First-principles data

With r2SCAN, we obtain for Hf3N5RbTi (R3m, #160) an enthalpy of formation of -1.7 eV/atom.
Calculations on Ta4Ir5Ga (P2/m) with r2SCAN yield a density of 18.73 g/cm³, a formation energy ΔE_cp relative to the most competing phases of 76 meV/atom, a cohesive energy per atom of 7.61 eV/atom and a N(E_F) of 0.62 per eV per atom.